Simulation summary

compound & system & theory & remark & result \\
\hline
wurtzite GaN & complex of a beryllium atom occupying a gallium lattice site and a tin atom occupying a gallium lattice site (Be$_{Ga}$–Sn$_{Ga}$), charge 0, atom: N with 1 Be at 1.86 Å, 2 Ga at 1.95 Å and 1 Sn at 2.03 Å, 1.9 Å from the defect & PBEsol ΔSCF on r2SCAN geometries & such values missed their lab check & core-level N 1s binding-energy shift (relative to the perfect crystal) -0.04 eV \\
bare Rh(111) slab & C atom (bonded to H and 2 C, and to Rh of the surface; one of 4 alike) of intact adsorbed HfCp(NMe2)3, 1.01 nm⁻² coverage & r2SCAN ΔSCF on r2SCAN+rVV10 geometries & its lab check passed, but had no case like this; partly dissociated, with a bond stretched by over 18% & core-level C 1s binding energy (from the Fermi level, calibrated to one measured line) 284.04 eV \\